Relaxed structures from a DFT study of Fe on Ga's site at the Ga core of the 30° Shockley partial in GaSb (F-43m)

They can include metastable forms and reference structures, such as a clean host or a free molecule. Learned potentials proposed many of the starting structures, and made any amorphous part.

The defect in the perfect supercell (FeGa287Sb288, charge -1, net moment 4 μB), relaxed in r2SCAN:
576
Lattice="22.5373 -21.2484 0 22.5373 21.2484 0 0 0 17.3492" pbc="T T T"
Sb 22.535 -18.594 0.001
Ga 25.038 -17.708 0.001
Sb 17.528 -15.051 0.001
Sb 25.039 -15.052 0.001
Ga 20.032 -14.165 0
Ga 27.543 -14.166 0.001
Sb 12.521 -11.508 0.001
Sb 20.033 -11.508 0
Sb 27.544 -11.511 0
Ga 15.024 -10.622 0.001
Ga 22.537 -10.623 0
Ga 30.048 -10.625 -0.002
Sb 15.025 -7.966 0.001
Sb 22.538 -7.967 -0.001
Sb 30.041 -7.97 0.006
Ga 10.015 -7.081 0.001
Ga 17.529 -7.081 0
Sb 10.015 -4.425 0
Sb 17.529 -4.425 -0.001
Ga 5.002 -3.541 0.001
Ga 12.519 -3.539 0
Ga 20.035 -3.541 -0.001
Sb 5.005 -0.885 0
Sb 12.52 -0.883 -0.001
Sb 20.034 -0.885 -0.001
Sb 35.058 -0.891 0
Sb 42.565 -0.891 0.001
Ga 7.509 0.002 0
Ga 15.024 0.004 -0.001
Sb 7.512 2.657 0
Sb 15.025 2.659 -0.001
Sb 22.539 2.656 -0.002
Sb 30.052 2.653 0
Sb 37.561 2.653 0.001
Ga 10.016 3.546 0.001
Ga 25.044 3.541 -0.001
Ga 32.555 3.541 0.001
Ga 40.064 3.54 0.001
Sb 10.018 6.2 0
Sb 25.043 6.197 0.001
Sb 32.554 6.198 0.002
Ga 20.032 7.087 -0.001
Ga 27.547 7.083 0.002
Ga 35.058 7.084 0.001
Sb 27.546 9.739 0.003
Ga 22.532 10.624 0.001
Ga 30.049 10.626 0.003
Ga 15.032 10.653 0.018
Sb 22.532 13.28 0
Sb 30.049 13.282 0.002
Ga 17.497 14.149 0.003
Ga 25.035 14.164 0.002
Sb 25.036 16.821 0.001
Ga 20.014 17.698 0.002
Ga 22.53 21.245 0.002
Ga 36.336 -7.108 2.15
Ga 21.282 -17.707 2.169
Sb 21.284 -15.05 2.17
Sb 28.798 -15.05 2.169
Ga 16.277 -14.164 2.169
Ga 23.788 -14.165 2.169
Sb 16.277 -11.507 2.169
Sb 23.789 -11.509 2.169
Sb 31.307 -11.507 2.166
Ga 11.268 -10.623 2.17
Ga 18.782 -10.621 2.169
Ga 26.294 -10.624 2.169
Sb 11.269 -7.966 2.169
Sb 18.783 -7.965 2.169
Sb 26.291 -7.968 2.17
Sb 33.812 -7.964 2.155
Ga 13.772 -7.08 2.169
Ga 21.288 -7.081 2.168
Ga 28.795 -7.085 2.17
Sb 6.258 -4.426 2.169
Sb 13.772 -4.425 2.168
Sb 21.288 -4.425 2.168
Sb 28.805 -4.428 2.164
Sb 36.309 -4.443 2.154
Ga 38.809 -3.552 2.16
Ga 8.761 -3.54 2.169
Ga 16.277 -3.538 2.168
Ga 23.794 -3.541 2.166
Ga 31.315 -3.55 2.155
Sb 1.25 -0.886 2.17
Sb 8.763 -0.885 2.168
Sb 16.277 -0.883 2.168
Sb 23.792 -0.885 2.167
Sb 31.307 -0.891 2.165
Sb 38.812 -0.892 2.168
Ga 3.753 0 2.17
Ga 11.267 0.002 2.168
Ga 18.782 0.002 2.167
Ga 26.298 -0.002 2.165
Ga 33.81 -0.002 2.166
Ga 41.313 -0.003 2.169
Sb 3.755 2.656 2.169
Sb 11.269 2.656 2.168
Sb 18.782 2.658 2.167
Sb 26.296 2.655 2.168
Sb 33.807 2.656 2.17
Sb 41.317 2.655 2.17
Ga 6.259 3.543 2.169
Ga 13.773 3.545 2.167
Ga 21.287 3.543 2.167
Ga 28.801 3.539 2.169
Ga 36.311 3.541 2.169
Sb 13.773 6.199 2.166
Sb 21.286 6.198 2.167
Sb 28.799 6.196 2.171
Sb 36.31 6.198 2.17
Ga 8.766 7.087 2.168
Ga 16.281 7.078 2.171
Ga 23.79 7.083 2.169
Ga 31.303 7.083 2.171
Sb 16.278 9.727 2.171
Sb 23.789 9.739 2.17
Sb 31.302 9.739 2.171
Ga 11.277 10.63 2.158
Ga 18.776 10.625 2.167
Ga 26.292 10.624 2.172
Sb 18.779 13.281 2.164
Sb 26.292 13.281 2.171
Ga 21.281 14.163 2.171
Ga 28.795 14.166 2.171
Sb 21.28 16.82 2.168
Ga 23.783 17.705 2.17
Sb 22.536 -18.592 4.338
Ga 25.04 -17.706 4.338
Sb 17.528 -15.049 4.338
Sb 25.041 -15.05 4.338
Ga 20.032 -14.163 4.338
Ga 27.546 -14.164 4.338
Sb 12.522 -11.508 4.339
Sb 20.034 -11.506 4.338
Sb 27.549 -11.508 4.337
Ga 15.025 -10.621 4.338
Ga 22.539 -10.622 4.338
Ga 30.056 -10.624 4.335
Sb 15.026 -7.965 4.338
Sb 22.538 -7.966 4.338
Sb 30.056 -7.968 4.335
Ga 10.015 -7.082 4.338
Ga 17.53 -7.079 4.337
Ga 25.043 -7.082 4.338
Ga 32.566 -7.089 4.327
Sb 10.015 -4.427 4.338
Sb 17.53 -4.423 4.337
Sb 25.047 -4.426 4.335
Sb 32.562 -4.431 4.33
Sb 40.063 -4.428 4.334
Ga 35.069 -3.55 4.324
Ga 5.005 -3.541 4.338
Ga 12.519 -3.54 4.337
Ga 20.035 -3.539 4.336
Ga 27.554 -3.544 4.332
Sb 5.007 -0.885 4.338
Sb 12.52 -0.885 4.337
Sb 20.034 -0.883 4.336
Sb 27.55 -0.887 4.334
Sb 35.06 -0.891 4.334
Sb 42.568 -0.886 4.338
Ga -0.003 0 4.338
Ga 7.511 0.001 4.338
Ga 15.024 0.003 4.337
Ga 22.54 0.001 4.335
Ga 30.057 -0.005 4.334
Ga 37.563 -0.004 4.336
Sb 7.513 2.656 4.337
Sb 15.025 2.658 4.337
Sb 22.539 2.657 4.336
Sb 30.053 2.652 4.337
Sb 37.562 2.654 4.338
Ga 10.017 3.544 4.337
Ga 17.531 3.54 4.338
Ga 25.044 3.541 4.337
Ga 32.557 3.54 4.338
Ga 40.065 3.542 4.338
Sb 10.019 6.199 4.336
Sb 17.532 6.193 4.339
Sb 25.043 6.197 4.338
Sb 32.555 6.197 4.339
Ga 12.524 7.087 4.335
Ga 20.035 7.085 4.336
Ga 27.547 7.082 4.339
Ga 35.059 7.084 4.338
Sb 12.522 9.741 4.332
Sb 20.033 9.74 4.336
Sb 27.546 9.738 4.34
Ga 15.029 10.622 4.336
Ga 22.536 10.624 4.339
Ga 30.049 10.625 4.34
Sb 15.025 13.277 4.338
Sb 22.538 13.28 4.339
Sb 30.049 13.281 4.338
Ga 17.528 14.162 4.334
Ga 25.04 14.165 4.34
Sb 25.039 16.822 4.339
Ga 20.029 17.704 4.338
Ga 21.282 -17.706 6.507
Sb 28.799 -15.05 6.506
Sb 21.284 -15.049 6.507
Ga 16.276 -14.163 6.507
Ga 23.788 -14.164 6.506
Sb 16.277 -11.506 6.507
Sb 23.791 -11.508 6.506
Sb 31.306 -11.508 6.506
Ga 11.268 -10.623 6.507
Ga 18.782 -10.62 6.506
Ga 26.296 -10.624 6.506
Sb 11.268 -7.967 6.507
Sb 18.782 -7.964 6.506
Sb 26.299 -7.968 6.505
Sb 33.809 -7.969 6.504
Ga 13.772 -7.08 6.506
Ga 21.287 -7.08 6.506
Ga 28.806 -7.086 6.504
Ga 36.316 -7.087 6.502
Sb 6.258 -4.427 6.507
Sb 13.772 -4.425 6.506
Sb 21.288 -4.424 6.505
Sb 28.806 -4.429 6.502
Sb 36.311 -4.43 6.502
Ga 8.762 -3.542 6.506
Ga 16.276 -3.538 6.506
Ga 23.795 -3.541 6.503
Ga 31.314 -3.549 6.501
Ga 38.815 -3.547 6.507
Sb 1.251 -0.885 6.507
Sb 8.763 -0.886 6.506
Sb 16.276 -0.883 6.506
Sb 23.792 -0.885 6.504
Sb 31.307 -0.891 6.504
Sb 38.813 -0.888 6.508
Ga 3.754 0 6.506
Ga 11.267 0.001 6.506
Ga 18.782 0.001 6.506
Ga 26.298 -0.003 6.503
Ga 33.812 -0.005 6.504
Ga 41.315 -0.002 6.507
Sb 3.756 2.656 6.506
Sb 11.269 2.656 6.506
Sb 18.783 2.655 6.507
Sb 26.296 2.654 6.505
Sb 33.808 2.653 6.507
Sb 41.316 2.656 6.507
Ga 6.26 3.543 6.506
Ga 13.773 3.544 6.506
Ga 21.287 3.543 6.505
Ga 28.801 3.537 6.506
Ga 36.311 3.541 6.507
Sb 13.773 6.199 6.506
Sb 21.286 6.198 6.505
Sb 28.8 6.195 6.507
Sb 36.31 6.198 6.507
Ga 8.767 7.085 6.506
Ga 16.278 7.084 6.505
Ga 23.791 7.082 6.507
Ga 31.303 7.083 6.507
Sb 16.277 9.737 6.507
Sb 23.789 9.738 6.508
Sb 31.302 9.739 6.508
Ga 11.276 10.624 6.505
Ga 18.78 10.625 6.505
Ga 26.293 10.623 6.509
Sb 18.781 13.281 6.503
Sb 26.295 13.28 6.508
Ga 21.283 14.165 6.507
Ga 28.797 14.165 6.507
Sb 21.282 16.822 6.508
Ga 23.785 17.706 6.508
Sb 22.536 -18.593 8.675
Ga 25.039 -17.707 8.675
Sb 25.041 -15.051 8.675
Sb 17.528 -15.05 8.676
Ga 20.031 -14.164 8.675
Ga 27.546 -14.165 8.675
Sb 12.521 -11.508 8.676
Sb 20.033 -11.507 8.675
Sb 27.547 -11.51 8.675
Ga 15.024 -10.621 8.675
Ga 22.538 -10.623 8.674
Ga 30.054 -10.625 8.677
Sb 15.024 -7.965 8.675
Sb 22.538 -7.967 8.674
Sb 30.055 -7.969 8.675
Ga 10.014 -7.083 8.676
Ga 17.528 -7.079 8.675
Ga 25.044 -7.084 8.672
Ga 32.565 -7.089 8.681
Sb 10.014 -4.427 8.676
Sb 17.529 -4.424 8.674
Sb 25.047 -4.427 8.672
Sb 32.559 -4.431 8.674
Sb 40.062 -4.429 8.68
Ga 5.004 -3.542 8.676
Ga 12.518 -3.54 8.675
Ga 20.035 -3.54 8.674
Ga 27.554 -3.545 8.671
Ga 35.066 -3.549 8.678
Sb 5.006 -0.886 8.676
Sb 12.519 -0.885 8.675
Sb 20.035 -0.885 8.674
Sb 27.55 -0.888 8.672
Sb 35.059 -0.89 8.675
Sb 42.568 -0.887 8.677
Ga 7.51 0 8.675
Ga 15.023 0.003 8.675
Ga 22.54 0 8.673
Ga 30.056 -0.006 8.674
Ga 37.562 -0.003 8.679
Sb 7.512 2.656 8.675
Sb 15.024 2.658 8.675
Sb 22.539 2.656 8.673
Sb 30.053 2.652 8.675
Sb 37.561 2.655 8.677
Ga 10.017 3.544 8.675
Ga 17.529 3.542 8.674
Ga 25.044 3.54 8.674
Ga 32.555 3.542 8.673
Ga 40.064 3.542 8.676
Sb 10.018 6.199 8.675
Sb 17.53 6.196 8.674
Sb 25.043 6.196 8.675
Sb 32.554 6.199 8.675
Ga 12.523 7.088 8.676
Ga 20.034 7.084 8.674
Ga 27.547 7.081 8.676
Ga 35.058 7.084 8.676
Sb 12.522 9.742 8.679
Sb 20.032 9.739 8.675
Sb 27.546 9.737 8.677
Ga 15.028 10.626 8.676
Ga 22.535 10.624 8.677
Ga 30.049 10.624 8.677
Sb 15.024 13.281 8.669
Sb 22.54 13.28 8.675
Sb 30.048 13.28 8.677
Ga 17.529 14.162 8.674
Ga 25.041 14.164 8.676
Sb 25.038 16.821 8.677
Ga 20.027 17.704 8.678
Ga 22.533 21.247 8.676
Ga 21.282 -17.709 10.844
Sb 21.283 -15.052 10.844
Sb 28.798 -15.051 10.843
Ga 16.276 -14.164 10.844
Ga 23.787 -14.167 10.843
Sb 16.276 -11.507 10.844
Sb 23.787 -11.51 10.843
Sb 31.306 -11.507 10.845
Ga 11.268 -10.623 10.845
Ga 18.78 -10.622 10.844
Ga 26.292 -10.626 10.843
Sb 11.267 -7.967 10.845
Sb 18.781 -7.966 10.843
Sb 26.292 -7.97 10.842
Ga 13.771 -7.081 10.844
Ga 21.286 -7.082 10.843
Ga 28.798 -7.087 10.842
Sb 6.256 -4.427 10.845
Sb 13.771 -4.425 10.844
Sb 21.288 -4.427 10.842
Sb 28.804 -4.43 10.841
Sb 36.303 -4.437 10.85
Ga 31.313 -3.551 10.849
Ga 8.76 -3.541 10.844
Ga 16.276 -3.539 10.843
Ga 23.793 -3.543 10.841
Sb 1.248 -0.887 10.845
Sb 8.762 -0.886 10.844
Sb 16.276 -0.883 10.843
Sb 23.792 -0.887 10.841
Sb 31.306 -0.891 10.843
Sb 38.811 -0.892 10.846
Ga 3.752 -0.001 10.844
Ga 11.266 0.002 10.844
Ga 18.781 0.002 10.842
Ga 26.298 -0.004 10.842
Ga 33.807 0.005 10.84
Ga 41.312 -0.004 10.845
Sb 3.755 2.655 10.844
Sb 11.268 2.657 10.844
Sb 18.782 2.657 10.843
Sb 26.296 2.653 10.842
Sb 33.805 2.66 10.842
Sb 41.316 2.654 10.844
Ga 6.259 3.542 10.843
Ga 13.772 3.547 10.844
Ga 21.286 3.542 10.842
Ga 28.801 3.538 10.844
Ga 36.31 3.543 10.845
Sb 13.773 6.201 10.846
Sb 21.286 6.198 10.843
Sb 28.799 6.195 10.845
Sb 36.309 6.199 10.845
Ga 8.766 7.087 10.844
Ga 16.279 7.085 10.842
Ga 23.79 7.082 10.843
Ga 31.302 7.082 10.845
Sb 16.275 9.738 10.846
Sb 23.788 9.738 10.846
Sb 31.302 9.739 10.845
Ga 18.778 10.627 10.843
Ga 26.292 10.623 10.846
Sb 18.787 13.281 10.839
Sb 26.291 13.279 10.847
Ga 21.286 14.163 10.842
Ga 28.794 14.165 10.845
Sb 21.279 16.82 10.848
Ga 23.782 17.704 10.846
Sb 33.816 -7.961 10.852
Ga 36.339 -7.101 10.856
Ga 38.805 -3.552 10.853
Ga 11.275 10.633 10.852
Sb 22.535 -18.595 13.012
Ga 25.038 -17.708 13.012
Sb 17.527 -15.051 13.013
Sb 25.04 -15.052 13.012
Ga 20.031 -14.166 13.012
Ga 27.544 -14.165 13.011
Sb 12.52 -11.508 13.014
Sb 20.031 -11.509 13.012
Sb 27.545 -11.51 13.011
Ga 15.024 -10.623 13.013
Ga 22.536 -10.625 13.012
Ga 30.05 -10.624 13.014
Sb 15.024 -7.967 13.012
Sb 22.536 -7.969 13.011
Sb 30.051 -7.968 13.008
Ga 10.014 -7.082 13.013
Ga 17.528 -7.082 13.012
Ga 25.041 -7.085 13.011
Ga 32.563 -7.099 13.037
Sb 10.014 -4.426 13.013
Sb 17.529 -4.426 13.011
Sb 25.045 -4.428 13.01
Sb 32.57 -4.436 13.01
Sb 40.055 -4.437 13.02
Ga 5 -3.542 13.014
Ga 12.518 -3.539 13.012
Ga 20.034 -3.542 13.01
Ga 27.552 -3.547 13.011
Ga 35.078 -3.535 13.037
Sb 5.004 -0.886 13.013
Sb 12.519 -0.884 13.012
Sb 20.034 -0.886 13.01
Sb 27.55 -0.89 13.01
Sb 35.055 -0.88 13.004
Sb 42.566 -0.89 13.014
Ga 7.508 0.001 13.012
Ga 15.024 0.004 13.012
Ga 22.54 -0.001 13.009
Ga 30.056 -0.005 13.013
Ga 37.56 -0.001 13.014
Sb 7.511 2.657 13.012
Sb 15.025 2.659 13.013
Sb 22.539 2.655 13.01
Sb 30.052 2.653 13.013
Sb 37.561 2.656 13.012
Ga 10.016 3.547 13.012
Ga 17.529 3.545 13.012
Ga 25.044 3.54 13.011
Ga 32.555 3.541 13.014
Ga 40.064 3.541 13.013
Sb 10.019 6.201 13.013
Sb 17.529 6.199 13.013
Sb 25.043 6.196 13.012
Sb 32.553 6.198 13.014
Ga 12.522 7.1 13.013
Ga 20.033 7.086 13.011
Ga 27.546 7.082 13.013
Ga 35.057 7.083 13.014
Sb 20.029 9.741 13.014
Sb 27.546 9.739 13.014
Sb 12.522 9.752 13.024
Ga 22.532 10.623 13.014
Ga 30.049 10.625 13.014
Ga 15.027 10.657 13.005
Sb 22.531 13.279 13.016
Sb 30.048 13.281 13.014
Ga 17.498 14.147 12.992
Ga 25.034 14.163 13.016
Sb 25.034 16.819 13.015
Ga 20.016 17.699 13.015
Ga 22.53 21.245 13.013
Sb 15 13.301 13.051
Ga 21.285 -17.705 15.181
Sb 28.792 -15.056 15.181
Sb 21.285 -15.049 15.181
Ga 16.275 -14.166 15.181
Ga 23.789 -14.164 15.181
Sb 16.276 -11.509 15.181
Sb 23.789 -11.509 15.18
Sb 31.295 -11.52 15.182
Ga 11.268 -10.622 15.182
Ga 18.78 -10.624 15.181
Ga 26.293 -10.624 15.18
Ga 33.783 -10.597 15.183
Sb 11.268 -7.966 15.182
Sb 18.78 -7.968 15.18
Sb 26.294 -7.968 15.179
Sb 33.848 -7.959 15.185
Ga 13.772 -7.081 15.181
Ga 21.285 -7.083 15.18
Ga 28.801 -7.088 15.18
Fe 36.304 -7.087 15.179
Sb 36.312 -4.479 15.171
Sb 6.257 -4.426 15.182
Sb 13.772 -4.425 15.18
Sb 21.286 -4.427 15.179
Sb 28.806 -4.43 15.178
Ga 31.318 -3.554 15.177
Ga 8.76 -3.539 15.181
Ga 16.276 -3.54 15.18
Ga 23.792 -3.544 15.178
Ga 38.776 -3.536 15.176
Sb 1.245 -0.89 15.182
Sb 8.762 -0.884 15.181
Sb 16.277 -0.884 15.18
Sb 23.791 -0.887 15.178
Sb 31.307 -0.894 15.179
Sb 38.819 -0.881 15.179
Ga 3.748 -0.003 15.181
Ga 11.267 0.004 15.18
Ga 18.782 0.001 15.179
Ga 26.297 -0.003 15.178
Ga 33.811 -0.004 15.179
Ga 41.317 0.004 15.182
Sb 3.751 2.652 15.181
Sb 11.269 2.66 15.181
Sb 18.782 2.656 15.179
Sb 26.296 2.654 15.18
Sb 33.806 2.654 15.182
Sb 41.32 2.659 15.181
Ga 6.255 3.538 15.181
Ga 13.773 3.55 15.18
Ga 21.287 3.542 15.179
Ga 28.8 3.54 15.181
Ga 36.309 3.539 15.182
Sb 13.774 6.204 15.18
Sb 21.286 6.198 15.179
Sb 28.799 6.197 15.182
Sb 36.309 6.197 15.182
Ga 8.758 7.078 15.181
Ga 16.277 7.098 15.179
Ga 23.79 7.083 15.181
Ga 31.302 7.084 15.183
Sb 16.263 9.749 15.183
Sb 23.789 9.739 15.182
Sb 31.301 9.741 15.183
Ga 18.767 10.63 15.179
Ga 26.292 10.624 15.183
Sb 18.762 13.284 15.175
Sb 26.291 13.28 15.184
Ga 21.265 14.158 15.183
Ga 28.794 14.166 15.183
Sb 21.273 16.816 15.184
Ga 23.775 17.701 15.183
Ga 25.043 -7.083 17.347
Ga 32.551 -7.108 17.319
Sb 25.045 -4.427 17.347
Sb 32.568 -4.443 17.343
Sb 40.051 -4.437 17.337
Ga 27.553 -3.545 17.344
Ga 35.076 -3.549 17.318
Sb 27.55 -0.888 17.346
Ga 22.539 0 17.347
Ga 30.056 -0.004 17.345
Ga 37.561 -0.005 17.347
Ga 17.53 3.546 17.347
Sb 17.529 6.2 17.346
Ga 12.522 7.096 17.347
Sb 12.527 9.747 17.338
Sb 20.029 9.741 17.345
Sb 14.996 13.29 17.306
